First-principles data

## Mg2CdSe3 (space group Cc)
r²SCAN results
formation energy from the elements: -1.24 eV atom⁻¹

## monoclinic In15NiP8Sb8 (space group C2, #5)
r²SCAN+rVV10 results
formation energy from the elements: -0.21 eV atom⁻¹

## Ag2CdSiTe2S2 (space group C2)
r²SCAN results
formation energy from the elements: -0.38 eV atom⁻¹

## orthorhombic GaHf3N (space group Cmcm, #63)
r²SCAN results
formation energy from the elements: -1.15 eV atom⁻¹

## cubic BiCoZr (space group F-43m, #216)
r²SCANh results
formation energy from the elements: -0.38 eV atom⁻¹

## rhombohedral CdCs2Pd2 (space group R-3m, #166)
r²SCAN+rVV10 results
formation energy from the elements: -0.18 eV atom⁻¹

## hexagonal AgBaBi (space group P63/mmc, #194)
r²SCAN+rVV10 results
formation energy from the elements: -0.79 eV atom⁻¹

## triclinic ClIn12Sc18Te36 (space group P-1, #2), no spin
r²SCAN+rVV10 results
formation energy from the elements: -1.04 eV atom⁻¹

## orthorhombic NiPdSi2 (space group Pmn21, #31)
r²SCAN results
formation energy from the elements: -0.44 eV atom⁻¹

## cubic F2Sc (space group Fm-3m, #225), no spin
r²SCAN results
formation energy from the elements: -3.47 eV atom⁻¹

## orthorhombic B4S7Sr (space group Pmn21, #31)
r²SCAN results
formation energy from the elements: -0.83 eV atom⁻¹

## SD-Li2NO2P
r²SCAN+rVV10 results
formation energy from the elements: -2.09 eV atom⁻¹

## Ca2ZrO4 (space group Pbam)
HSE results
formation energy from the elements: -3.31 eV atom⁻¹

## orthorhombic Au5BiPd6 (space group Immm, #71)
r²SCAN results
formation energy from the elements: -0.16 eV atom⁻¹

## cubic Ge32SSe31 (space group Pm-3m, #221)
r²SCAN results
formation energy from the elements: -0.14 eV atom⁻¹

## W8Mo (space group I4/mmm)
r²SCAN results
formation energy from the elements: 0.00 eV atom⁻¹

## cubic PrSn3 (space group Pm-3m, #221)
r²SCAN+rVV10 results
formation energy from the elements: -0.54 eV atom⁻¹
experiment: formation enthalpy -55.94 kcal/mol (AuCu3 type, 298 K, DTA)

## rhombohedral Al4C3
r²SCAN results
formation energy from the elements: -0.22 eV atom⁻¹
experiment: formation enthalpy -209.2 kJ/mol (hexagonal, 298 K)

## Hf4CO (space group P21/c)
GGA-PBEsol results
formation energy from the elements: -1.25 eV atom⁻¹

## rhombohedral I2La2Te (space group R-3m, #166)
r²SCAN+rVV10 results
formation energy from the elements: -1.73 eV atom⁻¹

## orthorhombic Ag3LiO2 (space group Ibam, #72)
HSE results
formation energy from the elements: -0.54 eV atom⁻¹

## orthorhombic AgAs2In3Se2 (space group Fmm2, #42)
r²SCAN+rVV10 results
formation energy from the elements: -0.40 eV atom⁻¹

## La3MoO6 (space group R-3)
r²SCAN+U results
formation energy from the elements: -3.32 eV atom⁻¹

## monoclinic Cu2HgS2Se2Sn (space group C2, #5)
HSE results
formation energy from the elements: -0.40 eV atom⁻¹